Computed values

crystal  symmetry  system  theory  remark  result
tungsten mononitride  Pm-3m  Ta-for-W substitution (Ta(W))  optB86b-vdW on r²SCAN geometries  not checked against measurements  solution energy (against bulk Ta and bulk W) -0.98 eV
Ta4N5 (tantalum nitride)  I4/m  Mg-for-Ta substitution (Mg(Ta)), element-rich limits at μi = μi(pure element) or where a vacancy formation energy reaches zero, other compounds neglected  RPBE on r²SCAN geometries  not checked against measurements  solution energy (Ta-rich, Mg from bulk Mg) 0.15 eV; solution energy (N-rich, Mg from bulk Mg) -1.62 eV
zirconium mononitride  Fm-3m  Br at an interstitial site (Br(i)), most stable, Br replaces an N atom and kicks it out, 4 N and 6 Zr around Br, host N displaced off lattice sites, μ_Br from HBr decomposing to give off H2  RPBE on rescaled r²SCAN geometries  not checked against measurements; the small cell strains the interstitial, raising its energy  solution energy (without zero-point energy) 9.45 eV; solution energy (with zero-point energy from r2SCAN) 9.48 eV
extra tin atom in organosilicate glass (SiCOH) in which every Si bears one methyl group  -  charge state q = 0, lowest-energy site per supercell, averaged over supercells  DD-PBE0 on r²SCAN geometries  not checked against measurements; the glass is a bond-switching model  solution energy (against a free Sn atom) -0.61 eV